Computed values

| Crystal | Symmetry | Case | Theory | d_min(Rh–O), q = -4 [Å] | Displacement of Rh from the lattice site in charge state -4 [Å] | d_min(Rh–O), q = -5 [Å] | Displacement of Rh from the lattice site in charge state -5 [Å] |
|---|---|---|---|---|---|---|---|
| ZrO2 | Pca2_1 | point defect Rh_Zr | DD-RSH-CAM | 2.03 | 1.18 | 2.01 | 1.29 |